ZrHf2Se6 (C2/m) was studied in vdW-DF-C09, where its average volume per atom equals 24.5 Å³/atom. SrBaNaO6Cl (F-43m) was studied in MACE-MPA-0 (machine-learned potential), where its average volume per atom equals 13.5 Å³/atom. Li2VBiO6 (R3) was studied in AM05, where its average volume per atom equals 11.2 Å³/atom. Within EAM (force field), ordered W0.6Mo0.4 (I4/mmm) is found to have an average volume per atom of 15.8 Å³/atom.